First-principles data

[r2SCAN+rVV10] MgSn2O3 [C2/m], 2D sheet, 2-layer: electron affinity = 3.24 eV
[vdW-DF-cx] N-melilite La2Si3N4O3(100) surface, slab thickness = 3.9 Å: electron affinity = 1.64 eV
[PBE+D3(BJ)] InGaSe2 [P6_3mc], 2D sheet, 1 ML (remark: doubtful): electron affinity = 4.44 eV
[PW91] In2GaP3(100) surface [Imm2], slab thickness = 6.0 Å: electron affinity = 4.68 eV
[r2SCAN] 2H-AlN(10-10) surface, slab thickness = 13.5 Å: electron affinity = 2.59 eV; vs lab value: AlN (wurtzite, P63mc): electron affinity 1.9 eV (298 K)
[PBE] SnPtSe4, sheet: electron affinity = 4.65 eV
[r2SCAN] ZnS, (10-10) film, about 13 Å thick: electron affinity = 3.59 eV
[PBE0@PBE] NaCl-type MgTe(110) surface, slab thickness = 4.2 Å: electron affinity = 2.87 eV
[optB86b-vdW] KO3Cl phase II(11-20) surface, slab thickness = 17.1 Å: electron affinity = 1.54 eV
[LDA] BeTe [F-43m], (110) surface, 7.9 Å film: electron affinity = 3.72 eV
[r2SCAN+D3(BJ)] HfZr2TiSe8 [P2/m], 2D sheet, 2-layer: electron affinity = 5.38 eV
[PBEsol] In6PN5 [P31m], (10-10) surface, 5.5 Å film: electron affinity = 4.42 eV
[r2SCAN] rutile GeO2(001) surface [P4_2/mnm], slab thickness = 4.3 Å: electron affinity = 6.23 eV
[r2SCAN] Rb2CaH4, (001) film, about 15 Å thick: electron affinity = 0.54 eV
[LDA] 3R-MoS2 [R3m], sheet, 2 layers (remark: doubtful): electron affinity = 4.40 eV; vs lab value: MoS2 (P63/mmc): electron affinity 4 eV
[PBE] SiP, sheet: electron affinity = 3.95 eV
[HSE06] Bi2Te3, sheet: electron affinity = 4.46 eV
[PBEsol] InAlN2, (11-20)-cut slab, thickness ≈ 8 Å, indices referred to the ordered cell, Sc substituted for the outermost In: electron affinity = 2.65 eV
[PBE+D4] β-cristobalite SiO2(110) surface [I-42d], slab thickness = 10.7 Å: electron affinity = 3.92 eV; vs lab value: SiO2 (amorphous): electron affinity 0.9 eV (298 K)
[PBEsol] GeSc2Te4(100) surface [I-4m2], slab thickness = 5.8 Å: electron affinity = 4.30 eV
[r2SCAN] ZB GaAs(110) surface, slab thickness = 18.3 Å: electron affinity = 4.16 eV; vs lab value: electron affinity 4.07 eV (single crystal, (110) face, photoelectric threshold minus gap)
[PBE+D3(BJ)] In5P2As3 [R3m], (11-20) surface, 6.5 Å film: electron affinity = 4.28 eV
[HSE06@PBE] 1T-PtS2 [P-3m1], 2D sheet, 2-layer: electron affinity = 4.62 eV
[PBE] SiGe(11-20) surface [P3m1], d_slab = 4.0 Å, hydrogen termination: electron affinity = 2.95 eV
[rVV10] BaPbS2(11-20) surface [R-3m], slab thickness = 8.7 Å: electron affinity = 2.22 eV
[HSE06] HfTiO4(110) surface [I4_1md], slab thickness = 4.7 Å: electron affinity = 3.42 eV
[PBE] Cd4HgS5(100) surface [I-4m2], slab thickness = 8.4 Å: electron affinity = 4.53 eV
[HSE03] TiSiC2(11-20) surface [P3m1], slab thickness = 8.1 Å: electron affinity = 3.04 eV
[HSE06] CdZnSSe(11-20) surface [P3m1], slab thickness = 8.2 Å: electron affinity = 3.71 eV
[PBE] Mg2ZnO3 [C2/m], (100) surface, 19.2 Å film: electron affinity = 2.69 eV
[HSE06] ScCu3In2O6(010) surface [C2/m], slab thickness = 4.9 Å: electron affinity = 3.27 eV
[vdW-DF-C09] Si(001) surface [C2/m], d_slab = 11.0 Å, hydrogen termination: electron affinity = 4.00 eV